First-principles data

| compound | space group | system | theory | atomic volume [A^3/atom] |
|---|---|---|---|---|
| rhombohedral ordered Ge$_{0.625}$Si$_{0.375}$ | R3m, rhombohedral | +1.5% biaxial strain in the (0001) plane | DFT-LDA | 21.7 |